Simulation summary

We ran Stillinger-Weber (force field) on Cd3ZnSe3Te (Pm, #6) (biaxial ε_∥ = -0.8%, (010) plane) and found that its strain energy per atom is 1.174 meV atom⁻¹ and its average in-plane stress (tensile positive) is -0.853 GPa.
When GaAlTeS (P3m1, #156) (biaxial ε_∥ = -0.8%, (0001) plane) is calculated with DFT (LDA), the strain energy per atom is 1.104 meV atom⁻¹ and the average in-plane stress (tensile positive) is -0.860 GPa.